Task: estimate the r²SCAN on r²SCAN+rVV10 geometries result for intact adsorbed H2O on hydroxylated monoclinic HfO₂ (001) facet with 7.6 μ-OH groups per nm² (surface coverage 0.95 nm⁻²).
Answer: adsorbate-induced vacuum level shift relative to the adsorbate-free surface -0.25 eV

Q: What does optB86b-vdW on r²SCAN geometries give for vacancy-assisted Bi migration in V₂N [#162] (occupying the V lattice site, associated with a missing V atom) (remark: not checked against measurements; the host rearranges differently round the pair and the lone vacancy)?
A: The solute–vacancy binding energy (positive = attractive) is 3.07 eV.

Task: estimate the r²SCAN+rVV10 result for one F atom on a suspended h-BN monolayer with a V_B whose 3 rim atoms are O-substituted (remark: bonds of the sheet break open).
Answer: ΔE_ZPE for permeation through the sheet, starting from the adsorption site 0.00 eV

Q: What does r²SCAN give for a Ga atom (bonded to 5 O; 2.74 Å from the defect) at interstitial H (charge -1; as a hydroxyl; nearest metals Ga at 2.3 Å, Ga at 2.5 Å, Ga at 2.5 Å, Ga at 2.6 Å and Ga at 2.7 Å) in In-Ga-Zn oxide (amorphous, 1:4:1 metal atomic ratio) (remark: not checked against measurements; a learned potential made the glass; it may ionize in a larger cell; metals trap two of the electrons, and in HSE06 such forms are almost never as stable as charge +1; without the cell's charged background, about 0.2 eV higher per unit of positive charge; with the core hole its sign may differ)?
A: The initial-state Ga 1s core-level binding energy shift relative to the Ga average in the defect-free film is 0.24 eV and the Ga 1s BE shift (initial state only, same atom, defective minus pristine) is 0.01 eV.

Q: What does HSE06 on r²SCAN geometries give for an O atom (bonded to 1 In, 1 Ga and 2 Zn; 2.90 Å from the defect) at interstitial H (charge -1; as H on metal; nearest metals Zn at 1.7 Å, In at 1.9 Å, Zn at 2.9 Å, Zn at 3.4 Å and Ga at 3.5 Å) in amorphous In-Ga-Zn oxide (In:Ga:Zn = 2:1:3) (remark: such values missed their lab check; a learned potential made the glass; usually not the lowest form at this charge; includes a lasting rearrangement of the glass)?
A: The ¹⁷O quadrupolar coupling constant C_Q is -2.09 MHz.

Task: estimate the HSE06 ΔSCF on r²SCAN+rVV10 geometries result for an O atom (bonded to Ru; one of 2 alike) of intact adsorbed RuO4 on bare anatase TiO2(101) (coverage 0.86 per nm²) (remark: its lab check passed, but had no case like this; less sure, as electrons probably drifted into a level that the hole pulls down).
Answer: BE(O 1s) relative to E_vac of the surface prior to adsorption (single-line experimental calibration) 538.22 eV and ΔE_B(O 1s) relative to the substrate line 2.58 eV

Q: What does HSE06 on r²SCAN+rVV10 geometries give for the (112̄0) 180° domain wall in R3c LiTaO₃ (180° Y wall under +3% basal-plane biaxial strain) (remark: not checked against measurements)?
A: The theoretical bandgap energy (of a single domain, on the supercell's k-mesh) is 5.30 eV, the theoretical bandgap energy (with the walls, on the supercell's k-mesh) is 4.98 eV, the valence band edge relative to the single-domain value is 0.05 eV and the E_c − E_c(single domain) is -0.27 eV.

Q: What does r²SCAN on HSE06 geometries give for Ga-site Mn neighboring Ga-site Si in GaN (charge 0, spin 5/2, about Cs symmetry, nucleus: Ga with 4 N at 1.90 to 1.96 Å, 3.19 Å from the atom with the most spin, mean of 2 alike) (remark: the isotropic part lacks core polarization; in a test radical the isotropic part was over 25% off the all-electron value)?
A: The A_iso(⁶⁹Ga) is 10.4 MHz and the anisotropic part (A∥ − a_iso)/2 of the ⁶⁹Ga hyperfine interaction is 0.58 MHz.

Q: What does PBEsol give for vacancy-compensated Eu-doped Pca2₁ ZrO₂, Eu on 12.5% of cation sites and vacancies on 3.12% of O sites (no applied stress, random alloy modelled by one Zr₂₈Eu₄O₆₂ SQS, single-domain, axis convention: 1 the longest axis, 3 parallel to P on the fluorite-referenced branch) (remark: not checked against measurements; a more distorted form of the stress-free polar phase is lower)?
A: The elastic stiffness C11 is 319 GPa, the elastic stiffness C22 is 346 GPa, the elastic stiffness C33 is 360 GPa, the elastic stiffness C23 is 132 GPa, the elastic stiffness C13 is 119 GPa and the elastic stiffness C12 is 137 GPa.

Q: What does r²SCAN give for Ti replacing Mo at the coincidence heterointerface of the tetragonal polymorph of MoSi₂, (110) face, and the Ta-terminated (0001) face of WC-prototype TaN (1 solute per 0.71 nm², 4:9 surface unit cell match, twist angle 0.1°, TaN strain 2.8% and 2.5%) (remark: this method missed its lab check; an idealized interface, with no sites tried inside the TaN; the host has moments that may be an artifact; the conductor would break within itself first)?
A: The solute-induced change in the work of separation per solute atom in the Rice-Wang model, solute on the TaN side after fracture (negative = embrittling) is 1.23 eV and the shift in the work of separation per unit interface area due to segregation, for cleavage leaving the solute on TaN is 0.28 J/m^2.

Task: estimate the PBEsol on HSE06 geometries result for O-site N neighboring O-site N in argutite (GeO₂) (charge +1, spin 1/2, about C1 symmetry, nucleus: Ge with 5 O at 1.87 to 1.89 Å and 1 N at 2.08 Å, 3.11 Å from the atom with the most spin) (remark: this charge is never the stable one).
Answer: integrated spin magnetization in the atom's Voronoi volume 0.025 electrons

Q: What does HSE06 ΔSCF on r²SCAN+rVV10 geometries give for a C atom (bonded to H, 2 C and Ru; one of 5 alike) of intact adsorbed RuCpEt(CO)2 on amorphous Al₂O₃ with 7.2 OH groups/nm² (surface coverage 0.90 nm⁻²) (remark: not checked against measurements; one small patch, and a learned potential made the glass; the surface is metastable, as it has a lower form)?
A: The core-level C 1s binding-energy shift (relative to C bonded to H, 2 C and Ru in gaseous RuCpEt(CO)2) is -0.45 eV.